Computed values

formula, symmetry, theory, remark, relative energy vs. the P-6m2 ordering with 0% heteroatomic pairs [meV/atom]
K2AgAuS2, Pmmn, DFT (r2SCAN), -, 2.769
AgAuCs2S2, #40, optB86b-vdW, doubtful: it includes the strain energy of another functional's geometry, 4.343
Hf4STe, #51, PET-OMAD-S (machine-learned potential), -, 44.81
AsBa2BiCu2, #51, DFT (r2SCAN), -, -12.67